Simulation summary

Ga2AlPAs2 in P3m1
functional: DFT (PBEsol)
lowest optical phonon at the zone centre (negative if imaginary): 56.78 cm⁻¹

GaI3O9 in P6_3, constrained to the AlI3O9 lattice
functional: DFT (r2SCAN)
lowest optical phonon at the zone centre (negative if imaginary): 74.73 cm⁻¹
mean electronic relative permittivity: 3.997
long-wavelength refractive index (mean over directions): 1.999
birefringence (extraordinary less ordinary index): -0.097

LuGa2AlO6 in R3
functional: MACE-MPA-0 (machine-learned potential)
lowest optical phonon at the zone centre (negative if imaginary): 136.2 cm⁻¹

BiSbSeTe2, sheet, +3.2% uniaxial strain in its plane, at right angles to a shortest lattice vector
functional: MACE-MPA-0 (machine-learned potential)
lowest optical phonon at the zone centre (negative if imaginary): 37.47 cm⁻¹

YAgTe2 in P-42_1m, uniaxial strain ∥ [110]: +2%, transverse dimensions constant
functional: DFT (PBEsol)
lowest optical phonon at the zone centre (negative if imaginary): 41.40 cm⁻¹

LaTeCl in P4/nmm, uniaxially strained by -1.2% along [110]
functional: DFT (PBEsol)
lowest optical phonon at the zone centre (negative if imaginary): 60.99 cm⁻¹

CdZn2Al2O6 in R3m
functional: SevenNet-0 (machine-learned potential)
lowest optical phonon at the zone centre (negative if imaginary): 47.51 cm⁻¹

CdHgSe2 in P-4m2
functional: PW91
lowest optical phonon at the zone centre (negative if imaginary): 28.19 cm⁻¹